- amorphous InGaZnO4 quenched at 3 K/ps, Zn atom (with a share of the trapped electrons; neighbours O at 2.01, 2.01 and 2.01 Å; nearest metal In at 2.57 Å; 4.3 Å from the defect) at interstitial H (charge -1; as a hydroxyl; nearest metals Ga at 2.4 Å, In at 2.4 Å, Zn at 2.4 Å, In at 2.7 Å and Ga at 3.4 Å): LAK ΔSCF on r2SCAN geometries (remark: not checked against measurements; a learned potential made the glass; metals trap two of the electrons, and in HSE06 such forms are almost never as stable as charge +1; includes a lasting rearrangement of the glass; without the cell's charged background, about 0.2 eV higher per unit of positive charge) core-level Zn 2p binding-energy shift (relative to its element's mean in the defect-free film) -0.03 eV